First-principles data

[HSE06] C interstitial near the SiO2/4H-SiC(1-100) interface, 2.4 Å from interface 1 inside 4H-SiC, 1 C + 2 Si bonds in charge state +2, 1 C + 3 Si in charge state -2 (remark: one site in one model; the defect moves or rebonds away from this site; its depth differs with its charge; this method missed its lab check; includes rebonding): vertical level above valence band of 4H-SiC (charge +1 to 0) = 2.17 eV, relaxation energy after the vertical transition (charge +1 to 0) = 0.79 eV, vertical level above valence band of 4H-SiC (charge 0 to +1) = 0.46 eV, relaxation energy after the vertical transition (charge 0 to +1) = 0.92 eV, mass-weighted displacement ΔQ between the charge states (+1/0) = 6.8 amu^½ Å